Simulation summary

crystal	symmetry	system	functional	remark	result
hexagonal GaO<sub>3</sub>Y	P6<sub>3</sub>cm	scandium-for-yttrium substitution (site 1 of 2), substituted fraction x = 1/6	r2SCAN	-	cell length a 5.998 Å; c-axis length 11.59 Å; mean dopant-site bond length (CN = 7) 2.196 Å; atomic volume change ΔΩ/Ω<sub>0</sub> -2.070 %
O<sub>6</sub>PbSc<sub>2</sub>Zr	Pmn2<sub>1</sub>	-	HSE06	-	cell length a 7.904 Å; lattice parameter b 5.776 Å; c-axis length 5.462 Å
NiTi<sub>2</sub>	I4/mcm	-	r2SCAN	-	cell length a 5.998 Å; c-axis length 4.902 Å
L12 Fe<sub>3</sub>Ga	-	titanium-for-gallium substitution, Ti doping level: 11.1%	PBEsol	doubtful	cell length a 3.600 Å; mean dopant-site bond length (CN = 12) 2.579 Å; atomic volume change ΔΩ/Ω<sub>0</sub> 0.155 %
Hf<sub>3</sub>Te<sub>2</sub>	I4/mmm	iodine-for-tellurium substitution, substituted fraction x = 1/10	r2SCAN+D3(BJ)	-	cell length a 3.680 Å; c-axis length 18.27 Å; mean dopant-site bond length (CN = 5) 2.994 Å; atomic volume change ΔΩ/Ω<sub>0</sub> 0.413 %
HfZn8	I4/mmm	-	r2SCAN	-	cell length a 8.290 Å; c-axis length 3.918 Å
Sr2Ca3Zn2	C2/m	-	r2SCAN	-	cell length a 13.19 Å; lattice parameter b 4.386 Å; c-axis length 9.760 Å; crystallographic density D<sub>x</sub> 2.759 g/cm^3; nearest-neighbor distance averaged over all atoms 3.212 Å; angle β between the conventional lattice vectors a and c 114.7 °
L12 NbRu<sub>3</sub>	-	nickel-for-niobium substitution, substituted fraction x = 1/8	r2SCAN	-	cell length a 3.856 Å; mean dopant-site bond length (CN = 12) 2.642 Å; atomic volume change ΔΩ/Ω<sub>0</sub> -1.186 %
CaLa<sub>2</sub>Zn<sub>3</sub>	P4/mmm	-	r2SCAN	-	cell length a 3.729 Å; c-axis length 11.18 Å; crystallographic density D<sub>x</sub> 5.493 g/cm^3; nearest-neighbor distance averaged over all atoms 3.224 Å; avg. distance from Ca to its 8 NNs 3.220 Å
CdGaZn	P4/nmm	-	r2SCAN	-	cell length a 3.962 Å; c-axis length 7.131 Å; crystallographic density D<sub>x</sub> 7.343 g/cm^3; nearest-neighbor distance averaged over all atoms 2.655 Å; avg. distance from Cd to its 5 NNs 2.910 Å
NpOSe	P4/nmm	phosphorus-for-selenium substitution, substituted fraction x = 1/8	PBEsol	-	cell length a 3.798 Å; c-axis length 6.870 Å; mean dopant-site bond length (CN = 13) 3.094 Å; atomic volume change ΔΩ/Ω<sub>0</sub> -1.164 %
PdRhSrP₂	I4̄m2	Zn on the Pd site (ZnPd), site fraction 1/5	r2SCAN	-	cell length a 4.186 Å; c-axis length 9.815 Å; mean dopant-site bond length (CN = 4) 2.442 Å; atomic volume change ΔΩ/Ω<sub>0</sub> 0.871 %
La<sub>2</sub>Pd<sub>3</sub>Si<sub>3</sub>	Pmmn	platinum-for-palladium substitution (site 1 of 3), substituted fraction x = 1/12	r2SCAN	-	cell length a 4.276 Å; lattice parameter b 4.281 Å; c-axis length 17.30 Å; mean dopant-site bond length (CN = 4) 2.470 Å; atomic volume change ΔΩ/Ω<sub>0</sub> -0.023 %
Ag<sub>2</sub>HgSe<sub>2</sub>SnTe<sub>2</sub>	C2	manganese-for-silver substitution, substituted fraction x = 1/8	r2SCAN	-	cell length a 13.94 Å; lattice parameter b 6.312 Å; c-axis length 6.291 Å; mean dopant-site bond length (CN = 4) 2.646 Å; atomic volume change ΔΩ/Ω<sub>0</sub> 0.453 %
Al<sub>7</sub>As<sub>4</sub>InP<sub>4</sub>	Pm	-	r2SCAN	-	cell length a 6.879 Å; lattice parameter b 3.970 Å; c-axis length 13.06 Å
Ag2FeSiS4	Pc	-	r2SCAN	-	cell length a 6.436 Å; lattice parameter b 6.608 Å; c-axis length 10.09 Å
CrMo	-	thin (110)-oriented layer, ~10 Å thick	PBEsol	-	cell length a 2.984 Å; lattice parameter b 4.219 Å; nearest-neighbor distance averaged over all atoms 2.518 Å; vertical distance between the top and bottom atoms 8.404 Å
Co<sub>3</sub>FeSc<sub>2</sub>	-	thin (10-10)-oriented layer, thickness ≈ 8 Å, indices referred to the ordered cell	PBEsol	-	cell length a 4.861 Å; lattice parameter b 7.727 Å; nearest-neighbor distance averaged over all atoms 2.464 Å; vertical distance between the top and bottom atoms 7.114 Å
La6Ir2CoAu	R3	Pd substituting for Au, 1 in 4	r2SCAN	-	cell length a 7.218 Å; c-axis length 19.98 Å; mean dopant-site bond length (CN = 7) 3.034 Å; atomic volume change ΔΩ/Ω<sub>0</sub> -0.713 %
Al<sub>2</sub>SbZr<sub>5</sub>	Fmmm	lead-for-antimony substitution, substituted fraction x = 1/4	r2SCAN	-	cell length a 10.40 Å; lattice parameter b 10.40 Å; c-axis length 12.60 Å; mean dopant-site bond length (CN = 10) 3.075 Å; atomic volume change ΔΩ/Ω<sub>0</sub> 0.527 %
AuMg<sub>3</sub>Pt<sub>2</sub>	P4/mmm	-	r2SCAN	-	cell length a 3.024 Å; c-axis length 10.57 Å
ordered Al<sub>0.2</sub>Sc<sub>0.8</sub>N	R-3m	-	r2SCAN	-	cell length a 3.132 Å; c-axis length 38.23 Å
Hf<sub>2</sub>InZn	P4/mmm	-	r2SCAN	-	cell length a 3.067 Å; c-axis length 8.288 Å; crystallographic density D<sub>x</sub> 11.44 g/cm^3; nearest-neighbor distance averaged over all atoms 2.920 Å; minimum atomic pair distance r<sub>min</sub> 2.871 Å
AgBa<sub>2</sub>Cu	Pmc2<sub>1</sub>	-	r2SCAN	-	cell length a 4.770 Å; lattice parameter b 6.571 Å; c-axis length 8.720 Å